Within rev-vdW-DF2, the band of the Si-O stretch of OH bonded to Si (mixed with the motion of the slab's own bonds; 2 modes per cell) at the reacting site before the step O-HfCl3* + NH3 → O-HfCl2(NH2)* + HCl (earlier: HfCl4 binds at O-H and loses Cl as HCl) on α-cristobalite SiO2(101) with a single-silanol density of 4.9 nm⁻² (lateral cell size 1.6 nm²) is found to have a mean length of the stretching bonds of 1.629 Å.